At the DFT-LDA level, a neutral Sc vacancy in InScO3 [R3m] (35-atom cell, from the pure elements) (remark: doubtful: it includes the strain energy of another functional's geometry) shows an E_form of 14.15 eV.
At the hybrid DFT (HSE06) level, YInN2 [Pmmm] (remark: doubtful) shows a hole conductivity effective mass (directional harmonic mean) of 0.455 m_0.
According to r²SCAN+D3(BJ)-ATM, the Sc2ZrO (100) surface [Cmmm] (film thickness 9.5 Å) has an electronic DOS in a window of about ±0.2 eV centered on the Fermi energy of 0.948 states/eV per atom.
At the DFT-LDA level, the (001) surface of MoPt2 [Immm] (4.1 Å film) shows a specific surface energy of 3.28 J m-2.
According to mBEEF, a neutral Cr-on-Ga antisite in CrGaAl2 [I4/mmm] (32-atom cell) has an electronic DOS in a window of about ±0.4 eV centered on the Fermi energy of 0.347 states/eV per atom, a spin polarisation in the vicinity of the Fermi level of 9.35 %, a total spin magnetic moment of the cell of 3.305 μ_B and a largest on-site spin moment of 3.383 μ_B.
At the DFT (PBEsol) level, ordered Cd0.2Hg0.2Mg0.6Se [Cm] shows a threshold energy for strong absorption (10 per micrometer) of 2.542 eV, an optical reflectivity at a wavelength of 589 nm of 22.28 %, a refractive index at a wavelength of 589 nm of 2.764, a refractive index at a wavelength of 193 nm of 2.126 and an imaginary part of the refractive index at 193 nm of 1.672.
At the r²SCAN+rVV10 level, a neutral Au interstitial (Au_i) in InAu2Bi [Pm] (cell size N_atoms = 24) shows an electronic DOS in a window of about ±0.4 eV centered on the Fermi energy of 0.347 states/eV per atom.
According to DFT (r2SCAN), a P-on-O substitution (PO) (next to 1 Sn) in Sr4MnSnO8 [P4/mmm] (substitution level 1/16) (remark: not the ground state) has a unit-cell parameter a of 3.981 Å, a c-axis length of 12.91 Å, a mean nearest-neighbor distance dNN of the dopant site of 2.545 Å and a per-atom volume change ΔV/V0 of 5.261 %.
According to hybrid DFT (HSE06), the (100) surface of Pd8Au3 [C2/m] (8.5 Å film) (remark: doubtful: it includes the strain energy of another functional's geometry) has a specific surface energy of 1.46 J m-2.
According to rev-vdW-DF2, the SrHSBr (11-20) surface [P63mc] (film thickness 4.7 Å) (remark: doubtful: it includes the strain energy of another functional's geometry) has a specific surface energy of 0.34 J m-2.
At the DFT (r2SCAN) level, the Pt3Au2Cu4 (100) surface [C2/m] (film thickness 16.0 Å) shows a specific surface energy of 1.73 J m-2.
According to PET-OMat-S (machine-learned potential), LaCuNiGe2 [I-4m2] has a volume per atom of 17.9 Å^3/atom.
At the DFT (PBEsol) level, neutral interstitial Cu (Cu_i) in ScIn2S4 [Imma] (cell size N_atoms = 28) shows an electronic DOS in a window of about ±0.4 eV centered on the Fermi energy of 0.287 states/eV per atom.
At the DFT (PBEsol) level, the (010) surface of Mg2Cd2ZnS5 [Cm] (4.0 Å film) shows a specific surface energy of 0.44 J m-2.
At the DFT (PBEsol) level, a Ge-on-Al substitution (GeAl) in BaMgPdAl [R3m] (substitution level 1/8) shows an electronic DOS in a window of about ±0.4 eV centered on the Fermi energy of 0.737 states/eV per atom.
According to DFT (r2SCAN), Ba4CuAu3As4 [Imm2] has a calculated VBM–CBM gap of 0.00 eV.
According to DFT (PBEsol), BaTa2S6 [C2/m] has a volume per atom of 26.2 Å^3/atom.
According to DFT (PBEsol), the Au5Cu4Ga2 (100) surface [C2/m] (film thickness 12.8 Å) has a calculated VBM–CBM gap of 0.00 eV.
At the HSE06+D3(BJ) level, Sn substituting for As in ScAsS3 [Pnma] (1 in 8) (remark: doubtful) shows a calculated widest DOS gap near the Fermi level EF of 0.590 eV.
At the DFT (PBEsol) level, In3AsSb2 [Cmc21] shows a calculated VBM–CBM gap of 0.00 eV.
At the DFT (r2SCAN) level, the (110) surface of MgPtPdAl [F-43m] (17.4 Å film) shows a work function Φ of 4.44 eV.
According to r²SCAN-L, a neutral Ge interstitial (Ge_i) in Ge2C [I41/amd] (cell size N_atoms = 30) has an electronic DOS in a window of about ±0.4 eV centered on the Fermi energy of 0.138 states/eV per atom.
According to BLYP, the (100) surface of La2Pd4P3 [I-4m2] (8.3 Å film) has an electronic DOS in a window of about ±0.2 eV centered on the Fermi energy of 0.540 states/eV per atom.
At the DFT (r2SCAN) level, the ScPdCu (100) surface [Cmcm] (film thickness 6.4 Å) shows an average nearest-neighbor distance of 2.614 Å, a slab thickness d between the centres of the outermost atoms of 4.186 Å and a separation of the closest pair of atoms of 2.556 Å.